DFT results

Task: estimate the r2SCAN result for ordered Hf0.5Zr0.5Nb [Cmm2].
Answer: unscreened Drude plasma frequency ħω_p 5.14 eV, smallest principal Drude plasma energy ħω_p 4.09 eV, ħω of the lowest plasmon 18.71 eV, −ε_1/ε_2 at 633 nm 0.68, solar energy absorption of an opaque layer 31 % and VLT (10 nm film) 33 %

Task: estimate the r2SCAN result for CaHf2P3 [P-3m1].
Answer: unscreened Drude plasma frequency ħω_p 3.88 eV, smallest principal Drude plasma energy ħω_p 2.23 eV, ħω of the lowest plasmon 18.15 eV, solar energy absorption of an opaque layer 57 %, VLT (10 nm film) 49 % and hyperbolic window width 0.23 eV

Task: estimate the r2SCAN result for Li4RhIrGa2 [P-4m2].
Answer: unscreened Drude plasma frequency ħω_p 6.10 eV, smallest principal Drude plasma energy ħω_p 5.92 eV, ħω of the lowest plasmon 5.87 eV, −ε_1/ε_2 at 633 nm 0.66, solar energy absorption of an opaque layer 29 % and VLT (10 nm film) 30 %

Q: What does r2SCAN give for VB3 [R-3m]?
A: The unscreened Drude plasma frequency ħω_p is 2.51 eV, the smallest principal Drude plasma energy ħω_p is 2.37 eV, the −ε_1/ε_2 at 633 nm is 0.26, the solar energy absorption of an opaque layer is 44 %, the VLT (10 nm film) is 32 % and the hyperbolic window width is 0.00 eV.

Q: What does r2SCAN give for YbB12 [Fm-3m]?
A: The unscreened Drude plasma frequency ħω_p is 1.80 eV, the solar energy absorption of an opaque layer is 58 %, the VLT (10 nm film) is 43 % and the mean imaginary part of the interband dielectric function from 800 to 2500 nm is 21.

Task: estimate the r2SCAN result for MnRh3Zn4 [P4/mmm].
Answer: unscreened Drude plasma frequency ħω_p 4.78 eV, smallest principal Drude plasma energy ħω_p 3.67 eV, ħω of the lowest plasmon 13.14 eV, −ε_1/ε_2 at 633 nm 0.10, solar energy absorption of an opaque layer 41 % and VLT (10 nm film) 25 %

Q: What does r2SCAN give for Ti5W [P-62m]?
A: The unscreened Drude plasma frequency ħω_p is 3.25 eV, the smallest principal Drude plasma energy ħω_p is 3.09 eV, the ħω of the lowest plasmon is 9.58 eV, the −ε_1/ε_2 at 633 nm is 0.19, the solar energy absorption of an opaque layer is 39 % and the VLT (10 nm film) is 19 %.

Task: estimate the r2SCAN result for Ba2Pd4SnGe3 [P-4m2].
Answer: unscreened Drude plasma frequency ħω_p 4.25 eV, smallest principal Drude plasma energy ħω_p 2.58 eV, ħω of the lowest plasmon 12.04 eV, −ε_1/ε_2 at 633 nm 0.89, solar energy absorption of an opaque layer 36 % and VLT (10 nm film) 43 %

Q: What does r2SCAN give for Ti3Mo2In [P4/mmm]?
A: The unscreened Drude plasma frequency ħω_p is 4.68 eV, the smallest principal Drude plasma energy ħω_p is 2.02 eV, the ħω of the lowest plasmon is 11.63 eV, the solar energy absorption of an opaque layer is 41 %, the VLT (10 nm film) is 20 % and the hyperbolic window width is 0.13 eV.

Task: estimate the r2SCAN result for SrAu9Sn2 [R-3m].
Answer: unscreened Drude plasma frequency ħω_p 4.20 eV, smallest principal Drude plasma energy ħω_p 4.08 eV, ħω of the lowest plasmon 11.03 eV, −ε_1/ε_2 at 633 nm 0.59, solar energy absorption of an opaque layer 34 % and VLT (10 nm film) 29 %

Q: What does r2SCAN give for YMg3Rh [P21/m]?
A: The unscreened Drude plasma frequency ħω_p is 3.77 eV, the smallest principal Drude plasma energy ħω_p is 3.42 eV, the ħω of the lowest plasmon is 11.54 eV, the −ε_1/ε_2 at 633 nm is 0.56, the solar energy absorption of an opaque layer is 33 % and the VLT (10 nm film) is 31 %.

Task: estimate the r2SCAN result for Ta4VSi3 [I4/mcm].
Answer: unscreened Drude plasma frequency ħω_p 2.73 eV, smallest principal Drude plasma energy ħω_p 2.66 eV, ħω of the lowest plasmon 20.97 eV, solar energy absorption of an opaque layer 43 %, VLT (10 nm film) 19 % and hyperbolic window width 0.00 eV

Task: estimate the r2SCAN+rVV10 result for Y6Bi2As3Te [C2/m].
Answer: unscreened Drude plasma frequency ħω_p 3.04 eV, smallest principal Drude plasma energy ħω_p 2.82 eV, ħω of the lowest plasmon 0.77 eV, interband absorption onset energy 0.75 eV, spectral width of the transmission window above the plasmon 0.00 eV and solar energy absorption of an opaque layer 64 %

Q: What does r2SCAN give for CaLaNiPd [Amm2]?
A: The unscreened Drude plasma frequency ħω_p is 3.76 eV, the smallest principal Drude plasma energy ħω_p is 3.34 eV, the ħω of the lowest plasmon is 10.23 eV, the solar energy absorption of an opaque layer is 45 %, the VLT (10 nm film) is 27 % and the hyperbolic window width is 0.00 eV.

Q: What does r2SCAN give for Sr8Al [I4/mmm]?
A: The unscreened Drude plasma frequency ħω_p is 2.27 eV, the ħω of the lowest plasmon is 8.39 eV, the −ε_1/ε_2 at 633 nm is 0.87, the solar energy absorption of an opaque layer is 37 %, the VLT (10 nm film) is 51 % and the hyperbolic window width is 0.00 eV.

Task: estimate the r2SCAN result for HfPd3Au2 [Cmmm].
Answer: unscreened Drude plasma frequency ħω_p 4.41 eV, smallest principal Drude plasma energy ħω_p 3.23 eV, ħω of the lowest plasmon 21.02 eV, solar energy absorption of an opaque layer 45 %, VLT (10 nm film) 20 % and hyperbolic window width 0.00 eV

Q: What does r2SCAN give for CaPd3Cu8 [P3m1]?
A: The unscreened Drude plasma frequency ħω_p is 4.40 eV, the smallest principal Drude plasma energy ħω_p is 3.76 eV, the −ε_1/ε_2 at 633 nm is 0.32, the solar energy absorption of an opaque layer is 35 %, the VLT (10 nm film) is 24 % and the hyperbolic window width is 0.00 eV.

Task: estimate the r2SCAN result for Mg2Ga7Al2 [P-1].
Answer: unscreened Drude plasma frequency ħω_p 5.58 eV, smallest principal Drude plasma energy ħω_p 4.62 eV, ħω of the lowest plasmon 13.64 eV, −ε_1/ε_2 at 633 nm 0.73, solar energy absorption of an opaque layer 21 % and VLT (10 nm film) 10 %

Task: estimate the r2SCAN+rVV10 result for Ba2InBiSb [P21/m].
Answer: unscreened Drude plasma frequency ħω_p 2.55 eV, smallest principal Drude plasma energy ħω_p 0.65 eV, ħω of the lowest plasmon 9.96 eV, solar energy absorption of an opaque layer 59 %, VLT (10 nm film) 35 % and hyperbolic window width 0.87 eV

Task: estimate the r2SCAN result for SrPdCuSbAs [P4/nmm].
Answer: unscreened Drude plasma frequency ħω_p 4.03 eV, smallest principal Drude plasma energy ħω_p 2.60 eV, ħω of the lowest plasmon 13.76 eV, −ε_1/ε_2 at 633 nm 0.54, solar energy absorption of an opaque layer 44 % and VLT (10 nm film) 61 %

Task: estimate the r2SCAN result for La2ScMg [P4/mmm].
Answer: unscreened Drude plasma frequency ħω_p 3.53 eV, ħω of the lowest plasmon 10.59 eV, −ε_1/ε_2 at 633 nm 0.52, solar energy absorption of an opaque layer 37 %, VLT (10 nm film) 27 % and hyperbolic window width 0.00 eV

Task: estimate the r2SCAN result for CaPd8 [I4/mmm].
Answer: unscreened Drude plasma frequency ħω_p 4.70 eV, smallest principal Drude plasma energy ħω_p 4.59 eV, ħω of the lowest plasmon 8.42 eV, −ε_1/ε_2 at 633 nm 0.55, solar energy absorption of an opaque layer 33 % and VLT (10 nm film) 27 %

Q: What does r2SCAN give for Mg2Pd5Sb2 [P4/mmm]?
A: The unscreened Drude plasma frequency ħω_p is 4.31 eV, the smallest principal Drude plasma energy ħω_p is 4.24 eV, the ħω of the lowest plasmon is 11.20 eV, the −ε_1/ε_2 at 633 nm is 0.67, the solar energy absorption of an opaque layer is 35 % and the VLT (10 nm film) is 27 %.

Task: estimate the r2SCAN result for SrCa2 [I4/mmm].
Answer: unscreened Drude plasma frequency ħω_p 3.89 eV, smallest principal Drude plasma energy ħω_p 3.74 eV, ħω of the lowest plasmon 4.07 eV, spectral width of the transmission window above the plasmon 0.14 eV, −ε_1/ε_2 at 633 nm 2.2 and solar energy absorption of an opaque layer 26 %